First-principles data

crystal & case & method & remark & result \\
\hline
substrate-free Hf0.5Zr0.5O2 film with a thickness of 6 cation layers, cut parallel to the (001) plane of the polar Pca21 crystal & polar axis c, Hf and Zr in alternate planes, 1×2 cell, with 2 × (OH⁻ added on the positive face and H⁺ added on the negative face), doped with 1 Ce for Hf per 53 Å² cell, dopants in the middle layers & r²SCAN on r²SCAN+rVV10 geometries & not checked against measurements; sensitive to the arrangement of H; its sign can depend on which middle layer the dopants took & vacuum-level offset of the doped film minus that of the undoped film (positively polarized surface relative to negatively polarized surface) 0.14 eV \\
a free-standing (001) film of 6 cation layers cut from polar orthorhombic (Pca21) ZrO2 & polar axis c, 1×2 cell, with 2 × (OH⁻ added on the positive face and H⁺ added on the negative face), doped with 1 La for Zr and 1 F for O per 53 Å² cell, dopants in the middle layers & r²SCAN+rVV10 & not checked against measurements; includes a rearrangement of a face; sensitive to the arrangement of H; its sign can depend on which middle layer the dopants took & vacuum-level offset of the doped film minus that of the undoped film (positively polarized surface relative to negatively polarized surface) -1.03 eV \\
substrate-free Hf0.5Zr0.5O2 film with a thickness of 6 cation layers, cut parallel to the (100) plane of the polar Pca21 crystal & polarization on c, alternating Hf and Zr layers, (1×2) cell, bare surfaces, 1 Mg-for-Hf substitution and 1 O vacancy per 51 Å² cell, dopants in the middle layers & r²SCAN+rVV10 & not checked against measurements; the doped film is only metastable; includes a rearrangement of a face; its sign can depend on which middle layer the dopants took & doping-induced shift in the vacuum-level offset (high-E_vac side minus low-E_vac side, as assigned before doping) -0.26 eV \\